We ran r²SCAN on r²SCAN+rVV10 geometries on intact adsorbed C2H2 on bare Ru(0001) surface (adsorption density 0.99 nm⁻²) and found that its work function Φ of the adsorbate/substrate system is 4.65 eV.